At the MACE-MPA-0 (machine-learned potential) level, SrCeH$_{6}$ [R$\bar{3}$m] (+1.12% shear deformation between [0001] and [1$\bar{1}$00]) shows an energy relative to the unstrained cell of 0.186 meV/atom and a shear stress of 0.514 GPa.
At the Stillinger-Weber (force field) level, Hg3ZnSe2TeS [Pm] (-1% biaxial strain in the (001) plane) shows an energy relative to the unstrained cell of 1.615 meV/atom and a mean in-plane stress, positive in tension of -0.963 GPa.
At the PET-OMat-S (machine-learned potential) level, AuCu3-type LuGa$_{3}$ (under uniaxial strain of +4.5% in the [111] direction) shows an energy relative to the unstrained cell of 9.285 meV/atom and a uniaxial stress, positive in tension of 3.415 GPa.
At the DFT-PBE level, Ca3PbF8 [Cmmm] (+1.5% biaxial strain in the (001) plane) shows an energy relative to the unstrained cell of 1.826 meV/atom and a mean in-plane stress, positive in tension of 1.599 GPa.